Computed values

Calculations on a neutral Hf-on-Zn antisite (site 1 of 4) in HfTi3Zn8 (P3m1) (36-atom cell) with PBEsol yield a density of states within about 0.4 eV of the Fermi energy of 0.753 states/eV per atom, a spin polarization ratio near the Fermi energy of -6.26 %, a net spin magnetic moment per cell of 11.52 μB and a maximum spin magnetic moment on a single atom of 0.957 μB.
With MS2, we obtain for a neutral vacancy on the ruthenium sublattice in RuRh2 (P-3m1, No. 164) (supercell size: 27 atoms) a density of states within about 0.4 eV of the Fermi energy of 1.109 states/eV per atom.
Calculations on Co substituting for Sn in A15 Nb3Sn (Pm-3n) (1 in 8) with PBEsol yield a density of states within about 0.4 eV of the Fermi energy of 1.126 states/eV per atom.
Calculations on Ti2TaC2N (P-3m1, No. 164) with OFR2 yield a density of states within about 0.4 eV of the Fermi energy of 0.353 states/eV per atom.
With r²SCAN+rVV10, we obtain for a substitutional carbon impurity at the boron site in Mg2CrRh5B2 (P4/mbm, No. 127) (1 out of 8) (remark: not the ground state) a density of states within about 0.4 eV of the Fermi energy of 0.457 states/eV per atom, a spin polarization ratio near the Fermi energy of 39.98 %, a net spin magnetic moment per cell of 10.51 μB and a maximum spin magnetic moment on a single atom of 2.840 μB.
Calculations on La6CuAuAl6Si4 (P-62m) with PBEsol yield a density of states within about 0.4 eV of the Fermi energy of 0.475 states/eV per atom and an energy relative to the composition-weighted average of La3CuAl3Si2 and La3AuAl3Si2 in their P-62m forms of -1.086 meV atom⁻¹.
With HSE06, we obtain for La5GeSe4 (I4/m) a density of states within about 0.4 eV of the Fermi energy of 0.395 states/eV per atom.
Calculations on a neutral vacancy on the iron sublattice in Fe4Pt5Ni4 (P-1, No. 2) (supercell size: 26 atoms) with PBEsol yield a density of states within about 0.4 eV of the Fermi energy of 1.027 states/eV per atom, a spin polarization ratio near the Fermi energy of -39.41 %, a net spin magnetic moment per cell of 28.75 μB and a maximum spin magnetic moment on a single atom of 3.028 μB.
With HSE06, we obtain for Y2Co3Ge (P63/mmc, No. 194) a density of states within about 0.4 eV of the Fermi energy of 0.615 states/eV per atom.
With PBEsol, we obtain for Ti6PdSb2 (P31m, No. 157) a density of states within about 0.4 eV of the Fermi energy of 0.907 states/eV per atom.
With HSE06, we obtain for a substitutional germanium impurity at the indium site in Co4InSe8 (F-43m, No. 216) (1 out of 4) a density of states within about 0.4 eV of the Fermi energy of 0.261 states/eV per atom.
Calculations on a neutral vacancy on the tin sublattice in Ba4SrSn3O12 (Im-3m, No. 229) (supercell size: 40 atoms) with MS1 yield a density of states within about 0.4 eV of the Fermi energy of 0.899 states/eV per atom.
With HSE06, we obtain for a neutral vacancy on the palladium sublattice in Pd2InO4 (I41/a, No. 88) (supercell size: 28 atoms) a density of states within about 0.4 eV of the Fermi energy of 0.307 states/eV per atom.
With LDA, we obtain for a substitutional aluminum impurity at the silicon site (site 1 of 4) in ordered Sn0.1Si0.4Ge0.5 (R3m, No. 160) (1 out of 16) a density of states within about 0.4 eV of the Fermi energy of 0.092 states/eV per atom.
With optPBE-vdW, we obtain for ordered Hf0.5Zr4.5Ga3O (P1, No. 1) (dopants far apart) a density of states within about 0.4 eV of the Fermi energy of 0.617 states/eV per atom.
With PBEsol, we obtain for LuScAg4O8 (I-4, No. 82) a density of states within about 0.4 eV of the Fermi energy of 0.514 states/eV per atom and an energy relative to the composition-weighted average of ScAg2O4 and LuAg2O4 in their I41/a forms of 1.491 meV atom⁻¹.